AgInS [Ima2] (on the lattice of AgAuS) was studied in r2SCAN+D3(BJ), where its mean distance to the nearest neighbour equals 2.588 Å and its mean distance from the In site to its 2 nearest neighbours equals 2.752 Å.